Ni2PtCu (space group I4/mmm) was studied in r2SCAN meta-GGA, where its μ0M equals 0.42 T and its spin polarization P at the Fermi energy equals -59 %.

ScRbCl₄ (space group Pbcn, no. 60) was studied in HSE06 hybrid DFT, where its calculated Eg (direct) equals 5.62 eV and its bandgap calculated with spin–orbit coupling (SOC) equals 5.59 eV.

NiMnTa (space group Imma, no. 74) was studied in r2SCAN meta-GGA, where its average volume of tantalum atoms by Bader partitioning equals 15.4 Å³, its average volume of manganese atoms by Bader partitioning equals 11.9 Å³ and its average volume of nickel atoms by Bader partitioning equals 13.0 Å³.

Within r2SCAN+U, CoTlLiF₆ (space group P4₂nm, no. 102) is found to have an EFG tensor eigenvalue Vzz for Li of -0.033 ×10²¹ V/m², an electric field gradient asymmetry η at the lithium nucleus of 0.16, an unsigned quadrupole coupling constant (QCC) of Li of 0.032 MHz, a highest ν_NQR(Li) of 0.016 MHz, an EFG tensor eigenvalue Vzz for Tl of 11.9 ×10²¹ V/m² and an electric field gradient asymmetry η at the thallium nucleus of 0.50.

Within r2SCAN meta-GGA, ZnAuBaGe₂ (space group I-4m2, no. 119) is found to have a ħω_p (intraband, unscreened) of 4.71 eV, a minimum Drude plasma frequency over polarization directions of 4.41 eV, an energy of the lowest-lying plasmon of 12.40 eV, a solar absorptivity of the opaque material of 47 %, a visible light transmittance of a 10 nm film of 25 % and a width of the photon-energy range with hyperbolic dispersion of 0.00 eV.

SnPd₈Si₂ (space group C2/m, no. 12) was studied in r2SCAN meta-GGA, where its Im ε_inter at ħω = 0.5 eV equals 74, its Im ε_inter at ħω = 0.75 eV equals 31, its Im ε_inter at ħω = 1 eV equals 19, its Im ε_inter at ħω = 1.25 eV equals 18, its Im ε_inter at ħω = 1.5 eV equals 18 and its Im ε_inter at ħω = 2 eV equals 17.

Ni₃SrSi₂ (space group P6₃/mmc, no. 194) was studied in r2SCAN meta-GGA, where its absorption cross section per particle volume (C_abs/V) for a small sphere immersed in water, 400 to 700 nm equals 27 μm²/μm³ and its absorption cross section per particle volume (C_abs/V) for a small sphere immersed in water, 700 to 1350 nm equals 4.5 μm²/μm³.

NdNpO2I2 (space group P4mm) was studied in r2SCAN+rVV10 shifted to the HSE06 gap, where its ordinary index no at 589 nm (E ⊥ c) equals 2.20 and its RI at 589 nm (along c) equals 2.07.

V₅MgO₁₀ (space group P1, no. 1) was studied in r2SCAN+U, where its per-atom electron population of the occupied V(3d) states equals 3.0, its barycentre of the filled part of the V 3d band referenced to the valence band edge Ev equals -3.61 eV, its per-atom electron population of the occupied O(2p) states equals 5.0 and its barycentre of the filled part of the O 2p band referenced to the valence band edge Ev equals -4.65 eV.

Ti₂PdS₄ (space group C2/m, no. 12) was studied in r2SCAN meta-GGA, where its calculated Eg equals 0.00 eV.

Ta2NbMo3 (space group P4/mmm) was studied in r2SCAN meta-GGA, where its D(EF) with spin-orbit interaction equals 0.53 per eV per atom.

Within r2SCAN meta-GGA, BiCu₆Y₁₂ (space group Im-3, no. 204) is found to have an electron count per formula unit in the interstitial region of 0.91.

C₉H₆Br₃F₆N₃O₄S₂ (space group P-1, no. 2) was studied in r2SCAN+rVV10, where its calculated Eg (direct) equals 3.92 eV.

Within r2SCAN meta-GGA, PbCa (space group P4/mmm, no. 123) is found to have a per-atom electron population of the occupied Pb(6s) states of 1.8, a Pb 6s-band center vs. EF (occupied states) of -8.53 eV, a per-atom electron population of the occupied Pb(6p) states of 3.4 and a Pb 6p-band center vs. EF (occupied states) of -1.86 eV.

TaNa₂RbO₄ (space group I-42m, no. 121) was studied in r2SCAN with spin–orbit coupling, where its energy separation of the spin-split valence bands equals 0.00 meV and its conduction-band spin splitting equals 0.00 meV.

Within r2SCAN meta-GGA, In₆GdLa (space group P4/mmm, no. 123) is found to have an unsigned quadrupole coupling constant (QCC) of Gd of 71.4 MHz and a highest ν_NQR(Gd) of 35.8 MHz.